Simulation summary

- Lu3PdNi2 [No. 123], +2% (100) biaxial strain: hybrid DFT (HSE06) calculated band gap 0.00 eV
- Mn2GeI6 [No. 162]: SOGGA11-X calculated band gap 5.09 eV
- Ba3Mg3In2Ga [No. 189], (11-20) biaxial strain, ε∥ = +3%, ε⊥ = 0: AM05 DOS near EF (about ±0.2 eV) 0.989 states/eV per atom
- Co3NiCu2 [No. 99]: revTPSS DOS near EF (about ±0.2 eV) 0.931 states/eV per atom, degree of spin polarisation around EF -66.26 %, max. atomic spin moment ms 1.725 μ_B
- Na2ScSbSe4 [No. 10]: rMS-RPBEl ΔHf -1.10 eV per atom
- Cu2InSeS2 [No. 9]: mBEEF DOS near EF (about ±0.4 eV) 0.485 states/eV per atom
- Si2CN4 [No. 41]: DFT (PBEsol) average electron effective mass 1.01 m0
- CoAlCl6 [No. 12]: r2SCAN+rVV10 calculated band gap 1.85 eV
- Fe-langasite Sr3Fe3Si2SbO14, 120° spin structure: hybrid DFT (HSE06) calculated band gap 4.23 eV
- Ag2Sb2MnS6 [C2/m]: LDA+SOC DOS near EF (about ±0.4 eV) 0.402 states/eV per atom, max. atomic spin moment ms 3.740 μ_B, maximum absolute site-resolved orbital moment m_orb 0.005 μ_B
- TlRhCrO6 [No. 149]: DFT (r2SCAN) (remark: doubtful) net spin moment 0.00 μB/atom
- Ta2Nb7 [No. 12], under 4 GPa: DFT-LDA DOS near EF (about ±0.2 eV) 1.429 states/eV per atom
- CoZnAl2 [Cmcm]: DFT-LDA net spin moment 0.03 μB/atom
- Ru2IrCo3Ni2 [Pmmm], +0.75% biaxial strain in the (001) plane: PBEsol+DMFT largest long-lived d-shell local moment in the paramagnetic state 0.914 μ_B, instantaneous d-shell moment (maximum over sites) 1.659 μ_B, quasiparticle mass enhancement 1.935
- Mo3Ru4Co [Cmm2]: rVV10 DOS near EF (about ±0.2 eV) 1.018 states/eV per atom
- Cu3Si2GeP6 [C2]: DFT (r2SCAN) DOS near EF (about ±0.4 eV) 0.317 states/eV per atom
- Ta3SiC [No. 63]: rVV10 DOS near EF (about ±0.2 eV) 0.418 states/eV per atom
- GaNbF8 [No. 38], at the lattice parameters of InNbF8: GW (G0W0@PBEsol) calculated band gap 7.42 eV
- SrAg2SeTe [P3m1], +3% biaxial strain in the (10-10) plane: PET-OMAD-S (machine-learned potential) strain energy per atom 10.01 meV atom⁻¹, direction-averaged in-plane stress σip (positive for tension) 2.029 GPa
- RuPtP [No. 216], +0.5% (110) biaxial strain: DFT (PBEsol) DOS near EF (about ±0.2 eV) 0.344 states/eV per atom, mean magnitude of the group velocity on the Fermi surface 8.415 10⁵ m/s, strain energy per atom 0.718 meV atom⁻¹, direction-averaged in-plane stress σip (positive for tension) 1.805 GPa
- CsRbLa2O4 [No. 187]: DFT-LDA calculated band gap 3.01 eV
- Ba2ZnAsSb [Cmc21], on the lattice of Sr2ZnAsSb: hybrid DFT (HSE06) calculated band gap 0.54 eV
- NaTiSe2 [No. 15]: DFT (PBEsol) (remark: doubtful: it relaxed to a cell whose proportions differ from the given one's by over 8%) volume per atom 21.2 Å³/atom
- boron nitride [No. 187], +1% uniaxial deformation along [1-100]: r2SCAN+rVV10 length of lattice vector a 2.519 Å, cell length c 6.452 Å, mass per unit volume 2.338 g/cc, average distance from each atom to its closest neighbor 1.448 Å, shortest bond length from N to its first coordination sphere 1.448 Å, maximum first-shell bond length around nitrogen 1.456 Å; vs measured: unstrained BN (cubic, zincblende, F-43m): density = 3.48 g/cm³ (theoretical density); unstrained BN (α, hexagonal, P-6m2): a = 2.504, c = 6.661 Å